Simulation summary

r2SCAN+rVV10 run on H-passivated Si(111) (one H per top Si atom) in which 5.2 H/nm² have been swapped for Cl, removal of one surface atom as SiCl2(g), 1.15 nm² cell (remark: not checked against measurements; an upper bound) finished: ΔE_rem (minimum over sites found, any ligands supplied by the surface) = 6.04 eV